DFT-HSE06 run on wurtzite GaN, interstitial Ni atom, charge +1, spin 1/2, about Cs symmetry, nucleus: Ga with 4 N at 1.89 to 2.05 Å and 1 Ni at 2.42 Å, 2.42 Å from the atom with the most spin (remark: the isotropic part lacks core polarization) finished: Fermi contact term for ⁶⁹Ga = -13.6 MHz, b(⁶⁹Ga) (axial hf term, A∥ = a + 2b) = -0.61 MHz